BEEF-vdW gives ordered PbPtS$_{0.5}$Se$_{1.5}$ (space group P4mm, #99) a volume of 24 Å³ per atom.
DFT-PBEsol predicts that cubic perovskite rubidium trichloromanganate has a net moment of 0.0 μB per atom.
BEEF-vdW predicts that Al$_{2}$Tl$_{4}$MgCa$_{2}$ (space group P-1, #2) (P-1 ordered phase, 67% dissimilar pairs) has a density of states within about 0.4 eV of the Fermi level of 0.408 states/eV per atom.
rev-vdW-DF2 gives Ti4MnSe8 (space group R-3m) a net moment of 0.4 μB per atom.